First-principles data

non-crystalline InGaZnO$_{4}$ formed by cooling at 270 kelvin per picosecond, In atom (bonded to 6 O; 3.65 Å from the defect) at an O vacancy (charge +2; the missing O was bonded to 2 In and 2 Zn; nearest metals Zn at 1.6 Å, Zn at 1.9 Å, In at 2.5 Å, In at 2.6 Å and Ga at 3.0 Å); LAK on r2SCAN geometries (remark: such values missed their lab check, which had only other elements; a learned potential made the glass; includes a lasting rearrangement of the glass); C_Q (e²qQ/h) of ¹¹⁵In: 169 MHz